DFT results

Within r2SCAN, hexagonal Sc₃MnAl₃Si₂ (space group P6̄2m, No. 189) (remark: not the ground state) is found to have a mean atomic volume of 17.0 Å^3/atom.

Within LDA, tetragonal MnTe₄ (space group P4/mcc, No. 124) (remark: not the ground state) is found to have a mean atomic volume of 27.6 Å^3/atom.

hexagonal SrAuAg (space group P6̄m2, No. 187) was studied in r2SCAN, where its mean atomic volume equals 25.9 Å^3/atom.

tetragonal V₂CoRu (space group P4/mmm, No. 123) was studied in HSEsol, where its mean atomic volume equals 12.4 Å^3/atom.